Formula; Symmetry; Method; Result; lab value
tetragonal Sc2BC2; I4/mmm, no. 139; r2SCAN; "modulus of rigidity 78 GPa; tensile modulus 198 GPa"; -
hexagonal ZrBeB; P6_3/mmc, no. 194; r2SCAN; calculated energy band gap 0.00 eV; -
tetragonal LuOCl; P4/nmm, no. 129; r2SCAN+rVV10; mean atomic volume 15.9 Å³/atom; -
chalcopyrite ZnSnP2; -; HSE06; calculated energy band gap 1.68 eV; band gap = 1.45 eV (chalcopyrite, 300 K, direct, undoped)
trigonal CoCrO4H2; P-3m1, no. 164; r2SCAN+rVV10; mean atomic volume 7.9 Å³/atom; -
triclinic TlMnO2; P-1, no. 2; r2SCAN+U+rVV10; "crystallographic density D_x 7.74 g/cm³; E_hull (compound itself excluded from the hull) 3 meV per atom"; -
hexagonal LiFeAlH6; P6_322, no. 182; r2SCAN; mean atomic volume 7.6 Å³/atom; -
tetragonal VCoAl5; P4/mmm, no. 123; r2SCAN; compression modulus 120 GPa; -
rhombohedral CuNiF6; R-3, no. 148; r2SCAN+rVV10; E_f -1.82 eV atom⁻¹; -
trigonal GaCr3Se6; P31m, no. 157; PBE; total magnetic moment per atom 0.90 μB per atom; -
tetragonal Ba2Ag2FeO2Se2; I4/mmm, no. 139; r2SCAN; E_f -1.56 eV atom⁻¹; -
cubic Y2Mg3Rh8Bi3; Pm-3m, no. 221; r2SCAN; E_f -0.46 eV atom⁻¹; -